First-principles data

| Formula | Symmetry | Case | Theory | Density of states N(E) averaged over approximately EF ± 0.2 eV [states/eV per atom] |
|---|---|---|---|---|
| tetragonal Ag5Cu3 | I4mm | -3% strain along the [100] axis, no transverse cell relaxation | r2SCAN+SOC | 0.244 |